First-principles data

Formula  Symmetry  Case  Functional  Remark  Result
HfZrO4  Pc  defect pair of a substitutional N impurity at the O site and a substitutional Si impurity at the Hf site (N_O–Si_Hf), polar orthorhombic phase, Hf and Zr in alternate (001) planes, charge +2, at a 4-fold site of O, C1 symmetry, local vibrational mode: the 3rd highest of 4, mainly a stretch of O-Si  r²SCAN  its lab check passed, but had no case like this  harmonic frequency ω 853 1/cm; harmonic wavenumber for ²⁸Si → ³⁰Si isotopic substitution at the Si atom of the defect 844 1/cm; harmonic wavenumber after ¹⁶O → ¹⁸O isotopic substitution of one oxygen atom 1.65 Å from the defect's silicon 841 1/cm
Si(001)-(2×1) surface terminated with hydrogen except at the reaction site  -  band of the antisymmetric Ge-H stretch of GeH3 bonded to Ge (2 modes per cell) at the reacting site after the step Ge2H6(g) → Ge2H5* + H* (at the two atoms of one dimer (bare Si and bare Si)), in-plane cell area of 2.4 nm²  GGA-PBEsol  the product may have lower forms  intensity-weighted band center in the harmonic approximation 2088 1/cm
α-cristobalite SiO2(101) with 4.9 single silanols per nm²  -  band of the Si-O stretch of O bonded to Hf and Si (mixed with the bend of OH bonded to Hf and Si; one mode per cell) at the reacting site after the step O-HfCl3* + Me2NNH2 → O-HfCl2(NHNMe2)* + HCl (earlier: HfCl4 binds at O-H and loses Cl as HCl), 1.6 nm² cell  GGA-PBEsol  such values missed their lab check in r2SCAN+rVV10; the product may have lower forms  harmonic frequency ω 1031 1/cm
cubic Y2O3  Ia-3  defect pair of a substitutional Al impurity at the Y site and a substitutional Hf impurity at the Y site (Al_Y–Hf_Y), charge +1, C1 symmetry, local vibrational mode: the 2nd highest of 2 found about its light atoms, mostly of atoms other than the defect's Al  r²SCAN  its lab check passed, but had no case like this; the structure may be metastable in r2SCAN  harmonic frequency ω 656 1/cm; harmonic wavenumber after ¹⁶O → ¹⁸O isotopic substitution of one oxygen atom 1.82 Å from the defect's aluminum 639 1/cm
β-Si3N4(0001) with 6.0 NH2 and 6.0 NH per nm²  -  band of the antisymmetric N-H stretch of NH2 bonded to Si (one mode per cell) at the reacting site before the step N-HfCl3* + N2H4 → N-HfCl2(NHNH2)* + HCl (earlier: HfCl4 binds at N-H and loses Cl as HCl), 1.5 nm² cell  rev-vdW-DF2  such values missed their lab check in r2SCAN+rVV10  harmonic frequency ω 3526 1/cm
hydroxylated monoclinic HfO2(001), with 7.6 bridging OH per nm²  -  band of the antisymmetric Hf-O stretch of OH bonded to two Hf (3 modes per cell) at the reacting site after the step O-H* + HfCl4 → O-HfCl3* + HCl, 1.1 nm² cell  GGA-PBEsol  such values missed their lab check in r2SCAN+rVV10; the product may have lower forms; less sure, as it couples to atoms that were held  intensity-weighted band center in the harmonic approximation 541 1/cm
hydroxyl-terminated α-Al2O3(0001) (15.3 μ-OH/nm²)  -  band of the bend of OH bonded to two Al (mixed with the wag of CH2 bonded to C and Ru; the 2nd highest in wavenumber of 3 such; one mode per cell) at the reacting site after the step Ru(dmbd)(CO)3 → Ru(dmbd)(CO)2* + CO (dmbd = 2,3-dimethylbutadiene), in-plane cell area of 1.4 nm²  rev-vdW-DF2  such values missed their lab check in r2SCAN+rVV10; the product may have lower forms  harmonic frequency ω 827 1/cm
Ge(100)-(2×1) with coadsorbed OH and H (one pair per dimer, all OH along one edge of the dimer row)  -  band of the antisymmetric N-C stretch of CH3 bonded to N (3 modes per cell) at the reacting site after the step O-H* + Hf(NMe2)4 → O-Hf(NMe2)3* + HNMe2, in-plane cell area of 1.3 nm²  r²SCAN+rVV10  the product may have lower forms  intensity-weighted band center in the harmonic approximation 1174 1/cm
4H-SiC  P63mc  C on Si's site next to vanadium (V, which isn't a vacancy) on Si's site, 4H polytype, charge 0, C1 symmetry, local vibrational mode: the 5th highest of 6, mostly of atoms other than the defect's C, in a phonon gap  r²SCAN  its lab check passed, but had no case like this  harmonic frequency ω 680 1/cm; harmonic vibrational wavenumber after ¹²C → ¹³C isotopic substitution of the defect's C 679 1/cm; harmonic frequency with one ¹²C atom 1.69 Å from the defect's C replaced by ¹³C 667 1/cm
a-InGaZnO4 with 6.9 surface OH sites per nm²  -  band of the Ga-O stretch of O bonded to two Ga and two Zn (one mode per cell) at the reacting site before the step O-H* + O-ZnEt* → (O)2Zn* + C2H6 (earlier: ZnEt2 binds at O-H and loses Et as C2H6), in-plane cell area of 1.2 nm²  r²SCAN+rVV10  such values missed their lab check in r2SCAN+rVV10; one small patch, and a learned potential made the glass; less sure, as it couples to atoms that were held  harmonic frequency ω 513 1/cm
C  Fd-3m  N on C's site next to Sn on C's site, charge -1, Cs symmetry, local vibrational mode: the only one, an asymmetric C-N-C stretch  PBEsol at r²SCAN's lattice  -  harmonic frequency ω 1570 1/cm
cubic Sc2O3  Ia-3  N on O's site next to a vacancy of Sc, charge +1, C1 symmetry, local vibrational mode: the 2nd highest of 2, an asymmetric O-N-O stretch  RPBE at r²SCAN's lattice  its lab check passed, but had no case like this  harmonic frequency ω 840 1/cm